Compound	Symmetry	Case	Method	Remark	Result	lab value
monoclinic CoNiSi4	C2/m	-	PET-OMat-S (machine-learned potential)	-	V/N 13.0 Å³ per atom	-
tetragonal gallium phosphate (GaPO4)	I-4	(100) surface, 7.5-Å-thick slab	MS2	-	E_vac − E_CBM 5.30 eV	-
hexagonal Na3Cl2Br (11-20)	P-6m2	6.0-Å-thick slab	MACE-MPA-0 (machine-learned potential)	-	specific surface energy 0.29 J/m2	-
rock-salt BaO	Fm-3m	(001) surface, 8.4 Å film	DFT (PBE)	-	E_vac − E_CBM 1.12 eV	BaO (Fm-3m): electron affinity 1.3 eV
sinoite (disilicon dinitride oxide)	-	O-site Cl, site fraction 1/6	TPSS	doubtful: it includes the strain energy of another functional's geometry	substitutional energy 6.69 eV	-
tetragonal LiMgAs (100)	P4/nmm	7.9-Å-thick slab	PBE+D3(BJ)	-	E_vac − E_CBM 3.31 eV	-
GaAlAs2	-	(11-20) film, about 10 Å thick ({110} on the underlying cubic axes), with Sb for the outermost As	r2SCAN+D3(BJ)	-	E_vac − E_CBM 4.21 eV	-
cubic VNiP (110)	F-43m	9.5-Å-thick slab	DFT (PBE)	-	electronic density of states near the Fermi level (within about 0.2 eV) 1.108 states/eV per atom; spin polarisation in the vicinity of the Fermi level 63.59 %; largest local magnetic moment (spin contribution) 2.011 μ_B	-
rhombohedral ordered AlSe0.5S0.5	R3m	neutral interstitial Al, cell size N_atoms = 28	PBE+D3	-	net spin magnetic moment per cell 0.966 μ_B; largest local magnetic moment (spin contribution) 0.127 μ_B	-
orthorhombic ordered Zr0.5Ti0.5C (010)	Pmmn	9.6-Å-thick slab	DFT (LDA)	-	electronic density of states near the Fermi level (within about 0.2 eV) 0.210 states/eV per atom	-
black arsenic	-	2D sheet, 1-layer-thick film	rev-vdW-DF2	-	IP 4.54 eV	-
rhombohedral ordered Mg0.5Cd0.5SnO3	R3	-	HSEsol	-	calculated width of the largest electronic gap close to EF 3.359 eV; calculated energy of the lowest unoccupied state relative to the highest occupied state 3.359 eV	-
Mo6SnS8 Chevrel phase	-	S-site Cl (3-fold site), site fraction 1/16	DFT (LDA)	doubtful: it includes the strain energy of another functional's geometry	substitutional energy -0.29 eV	-
monoclinic CoSb2	P21/c	-	DFT (PBE)	-	V/N 20.4 Å³ per atom	-
monoclinic ordered BiSbS0.5Te2.5	Pm	2D sheet, 2 layers thick	PBE+D3	-	calculated smallest valence-to-conduction band gap at the same k-point 0.506 eV	-
orthorhombic ordered Sn0.5Ge0.5O2	Pmn2_1	neutral Ge vacancy, pure-element reservoirs, 24-atom supercell	DFT (PBEsol)	-	defect formation enthalpy ΔHf 11.64 eV	-